orthorhombic K<sub>5</sub>SbO<sub>4</sub>F<sub>2</sub> (Amm2) by r2SCAN → electron density of states mass 0.62 m_e, effective density of conduction states at 300 K 1.2e+19 per cm³, distance to the next conduction band 2.30 eV, hole mass 10 m_e, hole density of states mass 22 m_e, effective density of valence states at 300 K 2.6e+21 per cm³
K3PaO4 (Cmmm) by r2SCAN → electron density of states mass 9.2 m_e, effective density of conduction states at 300 K 7e+20 per cm³, distance to the next conduction band 0.28 eV, hole mass 5.0 m_e, hole density of states mass 5.3 m_e, effective density of valence states at 300 K 3.1e+20 per cm³
monoclinic Na<sub>3</sub>InCr<sub>2</sub>O<sub>6</sub> (C2/m) by r²SCAN+U → electron density of states mass 2.3 m_e, effective density of conduction states at 300 K 8.5e+19 per cm³, distance to the next conduction band of its spin 0.33 eV, distance to the conduction bottom of the other spin 0.30 eV, hole mass 4.8 m_e, hole density of states mass 5.8 m_e
triclinic C<sub>18</sub>H<sub>14</sub>ClN<sub>3</sub> (P-1) by r²SCAN+rVV10 → electron density of states mass 12 m_e, effective density of conduction states at 300 K 1.1e+21 per cm³, distance to the next conduction band 0.01 eV, hole mass 3.8 m_e, hole density of states mass 4.0 m_e, effective density of valence states at 300 K 2e+20 per cm³
trigonal CsPu(PO<sub>4</sub>)<sub>2</sub> (P-3) by r2SCAN → electron density of states mass 21 m_e, effective density of conduction states at 300 K 2.4e+21 per cm³, distance to the next conduction band of its spin 0.30 eV, distance to the conduction bottom of the other spin 0.46 eV, hole mass 5.5 m_e, hole density of states mass 8.8 m_e
C13H9Cl2N5OS2 (P-1) by r²SCAN+rVV10 → electron density of states mass 8.4 m_e, effective density of conduction states at 300 K 6.1e+20 per cm³, distance to the next conduction band 0.19 eV, hole mass 33 m_e, hole density of states mass 11 m_e, effective density of valence states at 300 K 8.9e+20 per cm³
hexagonal Ho<sub>3</sub>CuSiSe<sub>7</sub> (P6<sub>3</sub>) by r2SCAN → electron density of states mass 1.1 m_e, effective density of conduction states at 300 K 3e+19 per cm³, distance to the next conduction band 0.42 eV, hole mass 1.0 m_e, hole density of states mass 1.8 m_e, effective density of valence states at 300 K 6e+19 per cm³
cubic Hf<sub>3</sub>Pt<sub>3</sub>Sb<sub>4</sub> (I-43d) by r2SCAN → electron density of states mass 0.98 m_e, effective density of conduction states at 300 K 2.4e+19 per cm³, distance to the next conduction band 0.00 eV, hole mass 1.4 m_e, hole density of states mass 10 m_e, effective density of valence states at 300 K 7.9e+20 per cm³
triclinic C<sub>2</sub>H<sub>18</sub>N<sub>18</sub> (P-1) by r²SCAN+rVV10 → electron density of states mass 8.9 m_e, effective density of conduction states at 300 K 6.7e+20 per cm³, distance to the next conduction band 2.51 eV, hole mass 13 m_e, hole density of states mass 13 m_e, effective density of valence states at 300 K 1.1e+21 per cm³
FrWF6 (C2/c) by r²SCAN+U → electron density of states mass 20 m_e, effective density of conduction states at 300 K 2.2e+21 per cm³, distance to the next conduction band of its spin 0.00 eV, distance to the conduction bottom of the other spin 0.47 eV, hole density of states mass 18 m_e, effective density of valence states at 300 K 1.9e+21 per cm³
orthorhombic SrCaZnBi<sub>2</sub> (Cmc2<sub>1</sub>) by r²SCAN+rVV10 → electron density of states mass 0.43 m_e, effective density of conduction states at 300 K 7e+18 per cm³, distance to the next conduction band 0.58 eV, hole mass 0.25 m_e, hole density of states mass 0.50 m_e, effective density of valence states at 300 K 9e+18 per cm³
tetragonal ordered FrBr<sub>0.5</sub>Cl<sub>3.5</sub> (I4/mmm) by r²SCAN+rVV10 → electron density of states mass 4.9 m_e, effective density of conduction states at 300 K 2.7e+20 per cm³, distance to the next conduction band 0.11 eV, hole mass 0.95 m_e, hole density of states mass 4.1 m_e, effective density of valence states at 300 K 2.1e+20 per cm³
triclinic CaZn<sub>3</sub>V<sub>4</sub>O<sub>12</sub> (P-1) by r²SCAN+U → electron density of states mass 2.1 m_e, effective density of conduction states at 300 K 7.6e+19 per cm³, distance to the next conduction band of its spin 0.01 eV, distance to the conduction bottom of the other spin 0.41 eV, hole mass 5.1 m_e, hole density of states mass 4.6 m_e
rhombohedral K4Tb3TmSe8 (R-3m, no. 166) by r²SCAN+rVV10 → electron density of states mass 0.99 m_e, effective density of conduction states at 300 K 2.5e+19 per cm³, distance to the next conduction band 0.01 eV, hole mass 0.68 m_e, hole density of states mass 1.3 m_e, effective density of valence states at 300 K 3.9e+19 per cm³
monoclinic CsBeCl<sub>3</sub> (C2/m) by r²SCAN+rVV10 → electron density of states mass 0.44 m_e, effective density of conduction states at 300 K 7.4e+18 per cm³, distance to the next conduction band 0.21 eV, hole mass 6.0 m_e, hole density of states mass 13 m_e, effective density of valence states at 300 K 1.2e+21 per cm³
tetragonal ordered Sr<sub>0.5</sub>Ca<sub>0.5</sub>Te (P4/mmm) by r²SCAN+rVV10 → electron density of states mass 0.93 m_e, effective density of conduction states at 300 K 2.3e+19 per cm³, distance to the next conduction band 0.00 eV, hole mass 0.63 m_e, hole density of states mass 1.2 m_e, effective density of valence states at 300 K 3.4e+19 per cm³